Simulation summary

When the removal of one surface atom as AsCl3(g) on Cl/In0.5Ga0.5As(110) with 5.5 Cl atoms nm⁻² adsorbed on the originally clean surface (1.46 nm² slab cell) is calculated with r2SCAN+rVV10 (remark: not checked against measurements; a rebuilt layer, which a real surface needn't reach; an upper bound; the alloy is an ordered stand-in), the E_removal (easiest site found, any ligands from the surface) is 3.83 eV.
When the bcc W(110) / 4 atomic planes of W2N (fcc metal with ordered N in half of its octahedral holes)(001) / bcc W(110) junction (listed from the bottom up, matched at 8:3:8 surface cells, strained by up to 3%, each crystal's close-packed rows turned from the last one's by 8° then 8°) is calculated with DFT (PBEsol) (remark: the same calculation in r2SCAN missed its lab check; an idealized interface; a layer is distorted or partly rebuilt; a lower structure may exist), the work of adhesion (W_adh) of the W2N interlayer to the lower W is 5.40 J/m².
We ran HSE06 hybrid DFT on F on O's site in amorphous InGaZnO4 (cooled at 3 K/ps) (at an O site originally bonded to Zn at 1.96 Å, Ga at 2.02 Å, In at 2.19 Å, In at 2.26 Å, Fermi level at the conduction band minimum, against ½F2 and ½O2) (remark: a learned potential made the glass; not checked against measurements; one site in one model) and found that its formation energy in charge state +1 is -0.78 eV.
We ran rev-vdW-DF2 on a 5-atom Rh cluster on α-cristobalite SiO2(101) with 4.9 NH2 per nm² (lowest form found, unreacted with the surface) (remark: the same calculation in r2SCAN+rVV10 missed its lab check; the surface is metastable, as it has a lower form) and found that its E_b/n relative to isolated adatoms (positive = attractive) is 1.08 eV, its E_form per atom (vs. bulk metal) is 2.56 eV and its binding energy per atom relative to free atoms (positive = bound) is 3.55 eV.
When a Ge vacancy near the interface of pseudomorphic Si on Si0.75Ge0.25(001) (2.1 Å into the Si0.75Ge0.25 from interface 1, at a site bonded to 4 Si) is calculated with TASK (remark: one site in one model; one charge is only metastable; the same calculation in HSE06 missed its lab check), the defect transition level (+2/+1) above E_V of Si0.75Ge0.25 is -0.29 eV.
When the point defect Si_i in c-boron nitride is calculated with HSE06 hybrid DFT (remark: a lower state may be missing; the guest may have taken a host atom's site; this method missed its lab check), the minimum stable charge state is -1 e.
We ran LAK on r2SCAN geometries on an O atom (bonded to 2 Ga and 2 Zn at 1.89 to 2.18 Å) in a-InGaZnO (In:Ga:Zn = 1:2:1) (quenched, defect-free, sample ID 8) (remark: such values missed their lab check; a learned potential made the glass) and found that its ¹⁷O quadrupolar coupling constant C_Q is 2.70 MHz.
When the reaction Ru(C6H6)(chd)* → Ru(C6H6)* + chd* on Ru(10-15) precovered with 5.9 NH per nm² (1.69 nm² cell, chd: 1,3-cyclohexadiene) is calculated with harmonic transition-state theory on r2SCAN+rVV10//rev-vdW-DF2 (remark: the same calculation in rev-vdW-DF2 missed its lab check on clean surfaces' barriers; the barrier may be far too high, as the path may not begin at the reactant's lowest pose; the layer rearranges into a higher form than its reference, and a lower one may exist; the search may have missed a lower arrangement of the layer; DFT didn't follow the whole path; may be too fast, as any rise to the separated fragments isn't counted), the log₁₀ of the reaction probability per gas-surface collision at 300 °C, without blocking by the layer is 0.0.